First-principles data

Q: What does HSE06 give for the Vac_Zn defect in zincblende zinc sulfide [F-43m, No. 216] (overall spin moment 0 μB when the defect charge is 0, 1 μB when it is -1) (remark: one charge is never the lowest (negative U); one vibration describes it poorly; from an extrapolated curve; such values missed their lab check)?
A: The mean number of phonons emitted (Huang–Rhys factor) on relaxing in charge state 0 from the charge -1 geometry is 35.

Q: What does r2SCAN give for F on As's site in zinc-blende GaAs [F-43m] (net spin 1 μB at charge +1 and 0 μB at charge 0) (remark: one charge is never the lowest (negative U); it has rearranged away from the named sites; one vibration describes it poorly; from an extrapolated curve; such values missed their lab check)?
A: The mean number of phonons emitted (Huang–Rhys factor) on relaxing in charge state +1 from the charge 0 geometry is 68.

Task: estimate the r2SCAN result for the Vac_Ti defect in anatase titanium dioxide (net magnetization 0 μB (q = -2), 1 μB (q = -3), metastable geometry for q = -2) (remark: one charge is never the lowest (negative U); one vibration describes it poorly; from an extrapolated curve; such values missed their lab check).
Answer: mean number of phonons emitted (Huang–Rhys factor) on relaxing in charge state -2 from the charge -3 geometry 17 and mean number of phonons emitted (Huang–Rhys factor) on relaxing in charge state -3 from the charge -2 geometry 100

Q: What does HISS give for the Vac_Ge defect in α-quartz germanium dioxide (overall spin moment 1 μB when the defect charge is -3, 0 μB when it is -4) (remark: one charge is never the lowest (negative U); an unsure charge correction; one vibration describes it poorly; such values missed their lab check)?
A: The mean number of phonons emitted (Huang–Rhys factor) on relaxing in charge state -3 from the charge -4 geometry is 160, the effective harmonic phonon energy of the q = -3 potential energy curve in the -3/-4 configuration coordinate diagram is 16 meV, the mean number of phonons emitted (Huang–Rhys factor) on relaxing in charge state -4 from the charge -3 geometry is 49, the effective harmonic phonon energy of the q = -4 potential energy curve in the -3/-4 configuration coordinate diagram is 28 meV and the emission FWHM at 0 K for hole capture in charge state -4 is 0.50 eV.

Q: What does DD-r2SCAN give for a B_Si-Ge_Si pair in low quartz (silica) (overall spin moment 1 μB when the defect charge is 0, 0 μB when it is -1) (remark: one vibration describes it poorly; such values missed their lab check)?
A: The mean number of phonons emitted (Huang–Rhys factor) on relaxing in charge state 0 from the charge -1 geometry is 55, the effective harmonic phonon energy of the q = 0 potential energy curve in the 0/-1 configuration coordinate diagram is 27 meV, the mean number of phonons emitted (Huang–Rhys factor) on relaxing in charge state -1 from the charge 0 geometry is 38, the effective harmonic phonon energy of the q = -1 potential energy curve in the 0/-1 configuration coordinate diagram is 62 meV and the free-to-bound emission linewidth at 0 K (electron capture in charge state 0) is 0.60 eV.

Task: estimate the r2SCAN result for a C_Si-Ge_Si pair in β-silicon nitride [P63/m, No. 176] (net magnetization 0 μB (q = -2), 1 μB (q = -3), metastable geometry for q = -2) (remark: one charge is never the lowest (negative U); one vibration describes it poorly; from an extrapolated curve; such values missed their lab check).
Answer: mean number of phonons emitted (Huang–Rhys factor) on relaxing in charge state -3 from the charge -2 geometry 51

Task: estimate the HSE06 result for the O_i defect in ordered Hf0.5Zr0.5O2 [Pc, No. 7] (net magnetization 0 μB (q = +2), 1 μB (q = +1), metastable geometry for q = +2) (remark: one charge is never the lowest (negative U); one vibration describes it poorly; from an extrapolated curve; such values missed their lab check).
Answer: mean number of phonons emitted (Huang–Rhys factor) on relaxing in charge state +2 from the charge +1 geometry 25

Task: estimate the r2SCAN result for interstitial O in monoclinic ZrO2 [P21/c] (net spin 1 μB at charge +1 and 0 μB at charge 0) (remark: one charge is never the lowest (negative U); one vibration describes it poorly; from an extrapolated curve; such values missed their lab check).
Answer: mean number of phonons emitted (Huang–Rhys factor) on relaxing in charge state +1 from the charge 0 geometry 33